Computed values

Ge13Si (R3, rhombohedral), phosphorus dopant on a germanium site (site 1 of 5), x_P = 7.69% by AM05 -> calculated energy separation between the highest filled and lowest empty states 0.000 eV
Y8CN3 (R-3m, rhombohedral), hafnium dopant on an yttrium site (next to 3 N), 1 out of 32 by r2SCAN meta-GGA -> substitution energy E_sub 0.48 eV
(110)-oriented InAl5 surface (P4/mmm, tetragonal), film 8.3 angstroms in thickness by HSE03 -> electron work function 4.24 eV
Mn5B2Ge (Fmmm, orthorhombic), neutral boron-on-germanium antisite, supercell of 32 atoms by DFT (PBEsol) -> average nearest-neighbor outward relaxation at the defect site -0.115 Å, largest atomic shift in the host crystal 0.153 Å
TiMnGa4 (P4/mmm, tetragonal), vanadium dopant on a titanium site, 1 out of 4 by SevenNet-l3i5 (machine-learned potential) -> substitution energy E_sub 0.25 eV
(100)-oriented PuRu2Si2 surface (I4/mmm, tetragonal), film 6.1 angstroms in thickness by DFT (PBEsol) -> mean nearest-neighbour distance 2.490 Å, distance between the top and bottom atomic planes of the slab 4.098 Å, minimum interatomic distance 2.305 Å
silver (Fm-3m, cubic), rhenium on a lattice site, 1 out of 27 by SCAN+rVV10 (remark: doubtful: it includes the strain energy of another functional's geometry) -> substitution energy E_sub 3.66 eV
(11-20)-oriented Co5Cu surface (P-6m2, hexagonal), film 6.2 angstroms in thickness by MEAM (force field) -> γ_surf 2.03 J/m²